Computed values

DFT (LDA) predicts that a 2D sheet of In<sub>2</sub>SeS (P-3m1) (number of layers: 1) (remark: doubtful: it includes the strain energy of another functional's geometry) has an enthalpy of formation of -0.51 eV/atom. DFT (LDA) gives P substituting for As in Ga4As3N (P-43m) (1 in 12) (remark: doubtful) a DOS within ~0.4 eV of E<sub>F</sub> of 0.101 states/eV per atom. DFT (LDA) predicts that the (110) face of B1 scandium(III) nitride (t<sub>film</sub> = 6.3 Å) has a calculated VBM–CBM gap of 0.84 eV. In experiments on bulk ScN (Fm-3m), the band gap is 0.9 eV. DFT-PBE gives a neutral Ge-on-Si antisite defect (site 1 of 5) in SiGe (P1) (Si-rich limit, 30-atom supercell) a formation energy of -0.04 eV. DFT-PBE predicts that a neutral O vacancy defect (next to 1 Zr) in Pb<sub>2</sub>ZrTiO<sub>6</sub> (lead zirconate titanate 50/50) (I4mm) (30-atom cell, μ<sub>i</sub> = μ<sub>i</sub>(pure element)) has a formation energy of 5.05 eV. DFT-r2SCAN gives a neutral Zr vacancy defect in HfZrO<sub>4</sub> (hafnium zirconate) (Pmn2<sub>1</sub>) (24-atom cell, μ<sub>i</sub> = μ<sub>i</sub>(pure element)) a formation energy of 17.82 eV. BLYP gives the (11-20) face of L11 NiCu (R-3m) (t<sub>film</sub> = 3.7 Å) a net magnetization of 0.22 Bohr magnetons per atom. DFT-PBE gives neutral interstitial H in theta-aluminum(III) oxide (O-rich limit, 60-atom supercell) a formation energy of 3.10 eV.